Simulation summary

Hf2Si2O5N2 (amorphous), reaction Si-O + H2 → Si-H + H-O of one molecule with one Si-O bond, at one 1.64 Å bond picked for a low transition state, with the attacked Si bonded to 3 O and 1 N, and the leaving O to 1 Si and 2 Hf at angles of 90° and 138° to the bond, in the product by r2SCAN+rVV10 (remark: a learned potential made the glass; other bonds change too; the attacked bond doesn't fully break) → distance of the departing oxygen atom from the attacked silicon atom 1.78 Å, interatomic distance from the attacked Si center to the attacking H of the reacting molecule 1.60 Å, H–H separation between the attacking and transferring atoms of the molecule 2.13 Å, O(leaving)–H(transferred) distance 0.97 Å